First-principles data

amorphous HfO<sub>2</sub> with 6.7 OH groups/nm², N atom (in C8H24N4Ta; bonded to 2 C and Ta; one of 3 alike) of the adsorbed product of the step O-H* + Ta(NMe2)5 → O-Ta(NMe2)4* + HNMe2, surface coverage 0.84 nm⁻²
functional: HSE06 ΔSCF on r²SCAN+rVV10 geometries
remark: its lab check passed, but had no case like this; one small patch, and a learned potential made the glass; the product may have lower forms
BE(N 1s) relative to E<sub>vac</sub> of the surface prior to adsorption (single-line experimental calibration): 402.81 eV

adsorbate-free cubic-phase TaN(100) with structural distortion, N atom (in C12H30N4W; bonded to 2 C and W, and to Ta of the surface) of reacted W(NtBu)2(NMe2)2 (split into C10H24N3W (on N and Ta) and C2H6N (on Ta)), surface coverage 0.65 nm⁻²
functional: PBEsol ΔSCF on r²SCAN+rVV10 geometries
remark: its lab check passed, but had no case like this; the thin slab distorts; the surface is metastable, as it has a lower form; the slab is probably too thin, so it may be 0.4 eV off; other products may be lower
BE(N 1s) relative to the Fermi edge with single-line experimental calibration: 398.87 eV
N 1s core-level shift with respect to the substrate line: 0.23 eV

pristine Al(111), N atom (in NH; bonded to H, and to 3 Al of the surface) of the adsorbed product of the step NH2* → NH* + H* (earlier: NH2 is adsorbed alone), surface coverage 0.91 nm⁻²
functional: RPBE ΔSCF on r²SCAN+rVV10 geometries
remark: its lab check passed, but had no case like this; the product may have lower forms
BE(N 1s) relative to the Fermi edge with single-line experimental calibration: 397.48 eV

NH/TiN(111) (1 ML, bulk-continuation N sites), surface N atom (bonded to H and Ti, and to N of the adsorbate; 1.1 Å above the adsorbate-free surface's top heavy atom) beside adsorbed atomic N, surface coverage 1.08 nm⁻²
functional: PBEsol ΔSCF on r²SCAN+rVV10 geometries
remark: its lab check passed, but had no case like this; an idealized termination; a bond of the surface opens
BE(N 1s) relative to the Fermi edge with single-line experimental calibration: 397.81 eV
N 1s core-level shift with respect to the substrate line: 0.38 eV

amorphous SiO2 with 4.1 F per nm², N atom (bonded to 2 C and Hf; N-C 1.44 to 1.46 Å, N-Hf 2.03 Å) of intact adsorbed HfCp(NMe2)3, coverage 0.69 per nm²
functional: r²SCAN ΔSCF on r²SCAN+rVV10 geometries
remark: its lab check passed, but had no case like this; one small patch, and a learned potential made the glass; the surface is metastable, as it has a lower form
BE(N 1s) relative to E<sub>vac</sub> of the surface prior to adsorption (single-line experimental calibration): 403.57 eV

clean β-Si<sub>3</sub>N<sub>4</sub>(0001) slab, surface N atom (bonded to 3 Si; 0.4 Å below the adsorbate-free surface's top heavy atom; N-Si 1.73 to 1.93 Å) beside reacted MoF6 (split into F3Mo (on N) and 3 × F (on Si)), surface coverage 0.67 nm⁻²
functional: PBEsol ΔSCF on r²SCAN+rVV10 geometries
remark: its lab check passed, but had no case like this; the surface is metastable, as it has a lower form; other products may be lower
BE(N 1s) relative to E<sub>vac</sub> of the surface prior to adsorption (single-line experimental calibration): 402.86 eV
N 1s core-level shift with respect to the substrate line: 0.05 eV

hydroxylated α-Al<sub>2</sub>O<sub>3</sub>(0001) (15.3 bridging OH/nm²), N atom (in a molecule with no bond to the surface; bonded to N and C) of intact adsorbed benzotriazole, surface coverage 0.73 nm⁻²
functional: HSE06 ΔSCF on r²SCAN+rVV10 geometries
remark: its lab check passed, but had no case like this
BE(N 1s) relative to E<sub>vac</sub> of the surface prior to adsorption (single-line experimental calibration): 404.12 eV

amorphous Al<sub>2</sub>O<sub>3</sub> layer between (001)-oriented TiN electrodes with an additional 5.2 oxygen atoms per square nanometre, N atom (bonded to 6 Ti at 2.10 to 2.15 Å; 3.0 Å from the defect's centre; 2.2 Å into the electrode from the electrode's other outer plane) at an N vacancy (4.3 Å into the electrode from the electrode's outer plane) in a stack
functional: PBEsol ΔSCF on r²SCAN geometries
remark: atoms' shifts narrowly missed their lab check; one small model of the interface; the stack has a lower, rebuilt form
N 1s XPS peak position in binding energy (E<sub>F</sub> = 0, calibrated to one measured peak): 397.35 eV
ΔE<sub>B</sub>(N 1s) relative to the electrode-interior average without the defect: -0.15 eV
initial-state N 1s CLS vs. the mean electrode-interior line without the defect: -0.13 eV
N 1s BE shift due to core-hole screening, relative to the mean line inside the electrode with the defect absent: -0.02 eV

monoclinic HfO2(010) between TiN(001) electrodes with 7.5 more O per nm², N atom (bonded to 1 C at 1.42 Å and 4 Ti at 2.16 to 2.22 Å; bonded to the added C; in the electrode's outer plane) at C on O's site (1.0 Å outside the electrode's outer plane) in a stack
functional: PBEsol ΔSCF on r²SCAN geometries
remark: atoms' shifts narrowly missed their lab check; one small model of the interface; includes a wider rearrangement of the stack; atoms move off their sites
N 1s XPS peak position in binding energy (E<sub>F</sub> = 0, calibrated to one measured peak): 397.89 eV
ΔE<sub>B</sub>(N 1s) relative to the electrode-interior average without the defect: 0.60 eV
initial-state N 1s CLS vs. the mean electrode-interior line without the defect: 0.41 eV
N 1s BE shift due to core-hole screening, relative to the mean line inside the electrode with the defect absent: 0.19 eV

hydroxylated monoclinic ZrO<sub>2</sub> (-111) facet with 4.5 μ-OH groups per nm², N atom (bonded to 2 N, and to Zr of the surface) of intact adsorbed benzotriazole, surface coverage 0.75 nm⁻²
functional: PBEsol ΔSCF on r²SCAN+rVV10 geometries
remark: its lab check passed, but had no case like this; at best metastable, as a reacted form is lower; a bond of the surface opens
BE(N 1s) relative to E<sub>vac</sub> of the surface prior to adsorption (single-line experimental calibration): 405.66 eV